compound, theory, d(Si–Cl) of the new bond in the first product [angstrom], "Si-Cl Mayer BO (bond formed, product 1)", Hirshfeld charge of Si in the first product [e], Si–C internuclear separation for the new bond in the second-listed product [angstrom], MBO(Si–C) for the new bond in the second product, Hirshfeld charge of the silicon atom in the second product [e]
vapor-phase conversion of SiH(CH3)3 and SiCl(CH3)3 into SiHCl(CH3)2 and Si(CH3)4 by exchange of ligands, ωB97X-D3(BJ), 2.07, 1.10, 0.37, 1.88, 1.12, 0.39